## a-InGaZnO4 at a low density of 5.24 g/cm³, In atom (neighbours O at 2.13, 2.15, 2.15, 2.21 and 2.37 Å; nearest metal Ga at 3.00 Å; 5.47 Å from the defect) at an O vacancy holding one H (charge 0; as H on metal; the missing O was bonded to 2 Ga and 1 Zn; nearest metals Ga at 1.7 Å, Ga at 1.8 Å, Zn at 3.1 Å, Zn at 3.4 Å and In at 3.8 Å)
r2SCAN results
remark: a learned potential made the glass; this form is never the stable one in HSE06
N_s↑ − N_s↓ in the atom's PAW sphere: 0.001 electrons
spin-up minus spin-down p occupancy of the atom's PAW sphere: 0.000 electrons
d spin density integrated over the atom's PAW sphere: 0.000 electrons